DFT results

Crystal & System & Functional & Remark & Zr-91 spin-dipolar hyperfine constant A$_{dip}$ (A∥ = A$_{iso}$ + 2A_dip) [MHz] \\
\hline
m-ZrO$_2$ & Ti$_{\mathrm{Zr}}$-O$_{\mathrm{i}}$, charge +1, spin 1/2, about C1 symmetry, nucleus: Zr with 8 O at 2.10 to 2.37 Å, 2.2 Å from the atom with the most spin & DD-PBE0 on HSE06 geometries & the isotropic part lacks core polarization & -0.24 \\